Simulation summary

CsAgS₃ [C2/c, no. 15] by r²SCAN+rVV10 => bulk modulus 22 GPa
Ce₂Ni₃Ru₃B₄ [P6/mmm, no. 191] by DFT-r2SCAN => bulk modulus 205 GPa
Hf2Sn [I4/mcm] by DFT-r2SCAN => bulk modulus 122 GPa
La3V2N6 [I4/mmm] by DFT-r2SCAN => bulk modulus 163 GPa
HfOsAs [F-43m] by DFT-r2SCAN => bulk modulus 171 GPa
Pb₂Cu₄CdZnSe₈ [P-42m, no. 111] by DFT-r2SCAN => bulk modulus 58 GPa
TlCaCl₃ [Pnma, no. 62] by r²SCAN+rVV10 => bulk modulus 30 GPa
La2Rh6P [Fm-3m] by DFT-r2SCAN => bulk modulus 159 GPa